Relaxed structures from a DFT study of SiH4 adsorbed on Si-terminated CoSi2(111) precovered with 5.4 Co per nm²

They can include metastable forms and reference structures, such as a clean host or a free molecule. Learned potentials proposed many of the starting structures, and made any amorphous part.

A slab (Co42H4Si73), relaxed in rev-vdW-DF2 with the first 54 atoms held:
119
Lattice="11.3475 0 0 -5.6737 9.8272 0 0 0 27.5" pbc="T T F"
Si 0 2.184 6
Si 3.783 2.184 6
Si 7.565 2.184 6
Si -1.891 5.46 6
Si 1.891 5.46 6
Si 5.674 5.46 6
Si -3.782 8.735 6
Si 0 8.735 6
Si 3.783 8.735 6
Co 1.891 1.092 6.772
Co 5.674 1.092 6.772
Co 9.456 1.092 6.772
Co 0 4.368 6.772
Co 3.783 4.368 6.772
Co 7.565 4.368 6.772
Co -1.891 7.643 6.772
Co 1.891 7.643 6.772
Co 5.674 7.643 6.772
Si 0 0 7.544
Si 3.783 0 7.544
Si 7.565 0 7.544
Si -1.891 3.276 7.544
Si 1.891 3.276 7.544
Si 5.674 3.276 7.544
Si -3.783 6.552 7.544
Si 0 6.552 7.544
Si 3.783 6.552 7.544
Si 1.891 1.092 9.088
Si 5.674 1.092 9.088
Si 9.456 1.092 9.088
Si 0 4.368 9.088
Si 3.783 4.368 9.088
Si 7.565 4.368 9.088
Si -1.891 7.643 9.088
Si 1.891 7.643 9.088
Si 5.674 7.643 9.088
Co 0 0 9.861
Co 3.783 0 9.861
Co 7.565 0 9.861
Co -1.891 3.276 9.861
Co 1.891 3.276 9.861
Co 5.674 3.276 9.861
Co -3.783 6.552 9.861
Co 0 6.552 9.861
Co 3.783 6.552 9.861
Si 0 2.184 10.633
Si 3.783 2.184 10.633
Si 7.565 2.184 10.633
Si -1.891 5.46 10.633
Si 1.891 5.46 10.633
Si 5.674 5.46 10.633
Si -3.782 8.735 10.633
Si 0 8.735 10.633
Si 3.783 8.735 10.633
Si -1.875 3.265 12.189
Si 1.916 3.255 12.168
Si 5.694 3.259 12.193
Si -3.772 6.541 12.189
Si 0.019 6.535 12.177
Si 3.814 6.545 12.177
Si -5.647 9.821 12.168
Si -1.881 9.812 12.175
Si 1.909 9.817 12.178
Co 1.923 5.442 12.926
Co -1.883 5.46 12.949
Co 0.004 8.727 12.938
Co 3.812 8.739 12.94
Co 0.021 2.172 12.954
Co 3.793 2.159 12.959
Co 7.587 2.166 12.961
Co 5.688 5.446 12.96
Co -3.769 8.728 12.961
Si 0.005 4.368 13.712
Si 7.58 4.355 13.736
Si 1.907 7.63 13.718
Si 1.892 1.082 13.772
Si 5.705 1.088 13.754
Si 9.471 1.095 13.765
Si 3.806 4.355 13.756
Si -1.882 7.625 13.766
Si 5.687 7.619 13.759
Si 3.758 2.141 15.185
Si 0.03 2.159 15.207
Si 1.91 5.479 15.172
Si -3.766 8.733 15.198
Si 0.039 8.709 15.168
Si 3.771 8.693 15.17
Si 7.601 2.133 15.277
Si -1.859 5.467 15.263
Si 5.657 5.466 15.278
Co 0.039 4.371 15.994
Co 7.576 4.352 16.043
Co 1.909 7.616 16.037
Co 1.858 1.057 16.13
Co 5.718 1.058 16.076
Co 9.522 1.055 16.099
Co 3.777 4.367 16.086
Co -1.876 7.633 16.111
Co 5.663 7.618 16.093
Si 5.745 3.297 16.78
Si 9.409 3.298 16.762
Si -0.001 6.529 16.812
Si 7.583 6.466 16.793
Si 7.611 0.018 16.856
Si 3.796 6.492 16.888
Si 1.948 3.234 17.007
Si -1.924 9.777 17.131
Co 3.901 2.171 17.368
Co -3.87 8.646 17.397
Co 0.041 8.721 17.39
Co 3.829 8.702 17.387
Si -0.007 0.165 17.452
Co -0.048 2.392 17.513
Co 1.839 5.407 17.529
H -0.058 1.482 18.766
Si 0.424 4.085 19.031
H 1.549 5.372 19.081
H -0.776 4.885 19.448
H 1.035 3.534 20.286

A slab (Co42H4Si73), relaxed in rev-vdW-DF2 with the first 54 atoms held:
119
Lattice="11.3475 0 0 -5.6737 9.8272 0 0 0 27.5" pbc="T T F"
Si 0 2.184 6
Si 3.783 2.184 6
Si 7.565 2.184 6
Si -1.891 5.46 6
Si 1.891 5.46 6
Si 5.674 5.46 6
Si -3.782 8.735 6
Si 0 8.735 6
Si 3.783 8.735 6
Co 1.891 1.092 6.772
Co 5.674 1.092 6.772
Co 9.456 1.092 6.772
Co 0 4.368 6.772
Co 3.783 4.368 6.772
Co 7.565 4.368 6.772
Co -1.891 7.643 6.772
Co 1.891 7.643 6.772
Co 5.674 7.643 6.772
Si 0 0 7.544
Si 3.783 0 7.544
Si 7.565 0 7.544
Si -1.891 3.276 7.544
Si 1.891 3.276 7.544
Si 5.674 3.276 7.544
Si -3.783 6.552 7.544
Si 0 6.552 7.544
Si 3.783 6.552 7.544
Si 1.891 1.092 9.088
Si 5.674 1.092 9.088
Si 9.456 1.092 9.088
Si 0 4.368 9.088
Si 3.783 4.368 9.088
Si 7.565 4.368 9.088
Si -1.891 7.643 9.088
Si 1.891 7.643 9.088
Si 5.674 7.643 9.088
Co 0 0 9.861
Co 3.783 0 9.861
Co 7.565 0 9.861
Co -1.891 3.276 9.861
Co 1.891 3.276 9.861
Co 5.674 3.276 9.861
Co -3.783 6.552 9.861
Co 0 6.552 9.861
Co 3.783 6.552 9.861
Si 0 2.184 10.633
Si 3.783 2.184 10.633
Si 7.565 2.184 10.633
Si -1.891 5.46 10.633
Si 1.891 5.46 10.633
Si 5.674 5.46 10.633
Si -3.782 8.735 10.633
Si 0 8.735 10.633
Si 3.783 8.735 10.633
Si 1.913 3.248 12.17
Si -1.869 3.263 12.195
Si 5.699 3.264 12.192
Si -3.76 6.536 12.192
Si 0.015 6.529 12.174
Si 3.807 6.537 12.176
Si -5.639 9.823 12.17
Si -1.871 9.815 12.166
Si 1.918 9.826 12.174
Co 1.908 5.421 12.929
Co 0.012 8.729 12.923
Co 3.825 8.741 12.929
Co 0.025 2.17 12.966
Co 3.798 2.165 12.954
Co 7.585 2.175 12.97
Co -1.874 5.447 12.97
Co 5.692 5.449 12.967
Co -3.758 8.731 12.954
Si 7.58 4.359 13.748
Si 1.91 7.633 13.675
Si 1.91 1.081 13.767
Si 5.698 1.082 13.751
Si 9.463 1.09 13.764
Si 0.005 4.363 13.764
Si 3.808 4.359 13.754
Si -1.87 7.628 13.751
Si 5.694 7.626 13.754
Si 0.056 2.152 15.203
Si 3.766 2.165 15.188
Si 1.92 5.485 15.167
Si 0.041 8.712 15.163
Si 3.775 8.698 15.167
Si -3.774 8.76 15.188
Si 7.571 2.139 15.283
Si -1.849 5.477 15.283
Si 5.671 5.461 15.281
Co 1.916 7.629 15.962
Co 5.66 1.04 16.077
Co 9.477 1.04 16.099
Co 1.903 1.086 16.12
Co 0.056 4.375 16.099
Co 3.767 4.362 16.086
Co 7.584 4.357 16.064
Co -1.853 7.681 16.077
Co 5.671 7.66 16.086
Si 7.584 0.071 16.849
Si 5.716 3.275 16.772
Si 9.437 3.287 16.77
Si -3.761 6.516 16.772
Si -0.052 6.499 16.85
Si 3.851 6.512 16.791
Si 1.908 3.321 17.194
Si 5.644 9.79 17.191
Co -0.038 2.206 17.404
Co 3.83 2.164 17.384
Co -3.741 8.704 17.384
Si -1.738 9.739 17.434
Co 1.899 5.569 17.505
Co 0.172 8.636 17.458
Co 3.693 8.675 17.505
Si 1.865 7.658 18.678
H -0.588 9.075 18.74
H 2.143 5.993 19.01
H 3.444 8.253 19.01
H 1.583 7.82 20.144

A slab (Co42H4Si73), relaxed in rev-vdW-DF2 with the first 54 atoms held:
119
Lattice="11.3475 0 0 -5.6737 9.8272 0 0 0 27.5" pbc="T T F"
Si 0 2.184 6
Si 3.783 2.184 6
Si 7.565 2.184 6
Si -1.891 5.46 6
Si 1.891 5.46 6
Si 5.674 5.46 6
Si -3.782 8.735 6
Si 0 8.735 6
Si 3.783 8.735 6
Co 1.891 1.092 6.772
Co 5.674 1.092 6.772
Co 9.456 1.092 6.772
Co 0 4.368 6.772
Co 3.783 4.368 6.772
Co 7.565 4.368 6.772
Co -1.891 7.643 6.772
Co 1.891 7.643 6.772
Co 5.674 7.643 6.772
Si 0 0 7.544
Si 3.783 0 7.544
Si 7.565 0 7.544
Si -1.891 3.276 7.544
Si 1.891 3.276 7.544
Si 5.674 3.276 7.544
Si -3.783 6.552 7.544
Si 0 6.552 7.544
Si 3.783 6.552 7.544
Si 1.891 1.092 9.088
Si 5.674 1.092 9.088
Si 9.456 1.092 9.088
Si 0 4.368 9.088
Si 3.783 4.368 9.088
Si 7.565 4.368 9.088
Si -1.891 7.643 9.088
Si 1.891 7.643 9.088
Si 5.674 7.643 9.088
Co 0 0 9.861
Co 3.783 0 9.861
Co 7.565 0 9.861
Co -1.891 3.276 9.861
Co 1.891 3.276 9.861
Co 5.674 3.276 9.861
Co -3.783 6.552 9.861
Co 0 6.552 9.861
Co 3.783 6.552 9.861
Si 0 2.184 10.633
Si 3.783 2.184 10.633
Si 7.565 2.184 10.633
Si -1.891 5.46 10.633
Si 1.891 5.46 10.633
Si 5.674 5.46 10.633
Si -3.782 8.735 10.633
Si 0 8.735 10.633
Si 3.783 8.735 10.633
Si -1.873 3.27 12.19
Si 1.909 3.251 12.173
Si 5.701 3.265 12.19
Si -3.758 6.531 12.19
Si 0.019 6.537 12.178
Si 3.81 6.532 12.18
Si -5.645 9.819 12.17
Si -1.881 9.816 12.172
Si 1.911 9.822 12.18
Co 3.802 2.172 12.948
Co 1.91 5.427 12.934
Co 0.002 8.734 12.933
Co 3.81 8.728 12.925
Co 0.016 2.174 12.954
Co 7.582 2.174 12.962
Co 5.694 5.444 12.962
Co -1.864 5.454 12.97
Co -3.764 8.72 12.953
Si 1.903 1.078 13.738
Si 1.901 7.631 13.693
Si 5.704 1.091 13.76
Si 9.466 1.093 13.753
Si 0.003 4.358 13.768
Si 3.814 4.362 13.759
Si 7.59 4.362 13.762
Si -1.88 7.625 13.767
Si 5.697 7.622 13.751
Si 3.767 8.702 15.148
Si 0.051 2.178 15.207
Si 3.788 2.166 15.173
Si 1.916 5.474 15.163
Si -3.75 8.746 15.205
Si 0.041 8.715 15.165
Si 7.591 2.162 15.279
Si -1.847 5.462 15.297
Si 5.69 5.454 15.28
Co 1.902 7.627 15.994
Co 1.925 1.086 16.054
Co 5.703 1.073 16.095
Co 9.489 1.07 16.077
Co 0.049 4.344 16.102
Co 3.799 4.364 16.094
Co 7.606 4.363 16.083
Co 5.69 7.642 16.074
Co -1.87 7.661 16.099
Si 7.586 0.058 16.84
Si -1.887 3.275 16.827
Si 5.763 3.306 16.816
Si -3.762 6.518 16.827
Si 3.863 6.505 16.835
Si -0.034 6.509 16.859
Si 5.637 9.773 16.981
Si 1.877 3.262 17.117
Si -1.885 9.785 17.12
Co 3.87 2.207 17.368
Co 1.923 5.498 17.395
Co 0.071 8.707 17.396
Co 3.724 8.678 17.384
Co 0.006 2.092 17.546
Co -3.825 8.744 17.548
H 0.308 2.365 19.023
H -3.517 8.902 19.047
Si 1.231 0.694 19.054
H 2.47 1.41 19.532
H 0.441 0.254 20.249

A slab (Co42H4Si73), relaxed in rev-vdW-DF2 with the first 54 atoms held:
119
Lattice="11.3475 0 0 -5.6737 9.8272 0 0 0 27.5" pbc="T T F"
Si 0 2.184 6
Si 3.783 2.184 6
Si 7.565 2.184 6
Si -1.891 5.46 6
Si 1.891 5.46 6
Si 5.674 5.46 6
Si -3.782 8.735 6
Si 0 8.735 6
Si 3.783 8.735 6
Co 1.891 1.092 6.772
Co 5.674 1.092 6.772
Co 9.456 1.092 6.772
Co 0 4.368 6.772
Co 3.783 4.368 6.772
Co 7.565 4.368 6.772
Co -1.891 7.643 6.772
Co 1.891 7.643 6.772
Co 5.674 7.643 6.772
Si 0 0 7.544
Si 3.783 0 7.544
Si 7.565 0 7.544
Si -1.891 3.276 7.544
Si 1.891 3.276 7.544
Si 5.674 3.276 7.544
Si -3.783 6.552 7.544
Si 0 6.552 7.544
Si 3.783 6.552 7.544
Si 1.891 1.092 9.088
Si 5.674 1.092 9.088
Si 9.456 1.092 9.088
Si 0 4.368 9.088
Si 3.783 4.368 9.088
Si 7.565 4.368 9.088
Si -1.891 7.643 9.088
Si 1.891 7.643 9.088
Si 5.674 7.643 9.088
Co 0 0 9.861
Co 3.783 0 9.861
Co 7.565 0 9.861
Co -1.891 3.276 9.861
Co 1.891 3.276 9.861
Co 5.674 3.276 9.861
Co -3.783 6.552 9.861
Co 0 6.552 9.861
Co 3.783 6.552 9.861
Si 0 2.184 10.633
Si 3.783 2.184 10.633
Si 7.565 2.184 10.633
Si -1.891 5.46 10.633
Si 1.891 5.46 10.633
Si 5.674 5.46 10.633
Si -3.782 8.735 10.633
Si 0 8.735 10.633
Si 3.783 8.735 10.633
Si 3.781 0.001 12.171
Si 7.58 0 12.177
Si -1.879 3.269 12.19
Si 1.91 3.256 12.17
Si 5.706 3.265 12.195
Si -3.757 6.529 12.195
Si 0.008 6.539 12.177
Si 3.817 6.532 12.177
Si -5.647 9.821 12.169
Co 3.8 2.176 12.948
Co 1.905 5.431 12.924
Co -3.768 8.724 12.948
Co -0.021 8.747 12.915
Co 3.814 8.738 12.924
Co 0.012 2.177 12.951
Co 7.588 2.172 12.984
Co -1.869 5.446 12.984
Co 5.7 5.444 12.977
Si 1.896 7.64 13.642
Si 1.906 1.084 13.734
Si 3.803 4.363 13.747
Si 5.688 7.628 13.747
Si 5.695 1.099 13.766
Si 9.467 1.084 13.767
Si 0.012 4.362 13.768
Si 7.589 4.354 13.767
Si -1.887 7.622 13.766
Si 0.012 8.728 15.146
Si 3.773 2.148 15.188
Si 0.049 2.156 15.183
Si 1.907 5.468 15.177
Si 3.783 8.718 15.176
Si -3.755 8.762 15.188
Si 7.604 2.14 15.306
Si -1.833 5.449 15.306
Si 5.694 5.449 15.287
Co 1.888 7.645 15.886
Co 1.922 1.075 16.043
Co 9.524 1.008 16.116
Co 5.69 1.069 16.108
Co 7.606 4.345 16.089
Co 0.106 4.351 16.116
Co 3.748 4.356 16.077
Co -1.863 7.641 16.109
Co 5.667 7.681 16.077
Si 3.856 6.509 16.67
Si 7.591 0.074 16.84
Si -1.845 3.249 16.788
Si 5.707 3.284 16.793
Si -0.049 6.493 16.84
Si 7.574 6.52 16.793
Si -1.827 9.791 17.102
Co 0.096 2.128 17.372
Co 3.777 2.211 17.39
Si 1.922 3.494 17.382
Co -3.81 8.728 17.39
Co 0.126 8.664 17.386
Si 5.497 9.691 17.384
Co 1.956 5.761 17.575
Co 3.551 8.528 17.575
H 1.929 5.52 19.101
H 3.771 8.688 19.092
Si 2.794 7.127 19.287
H 3.858 6.516 20.143
H 1.778 7.717 20.216
